Calculated properties

Task: estimate the HSE06 result for Ca3Cu2Zn2P4 (P-3m1).
Answer: electronic part of the relative permittivity (εel) 9.48, n 3.08, birefringence 0.182, optical reflectivity at photon energies below Eg 0.260 and electronic polarisability 36.1 Å³ per formula unit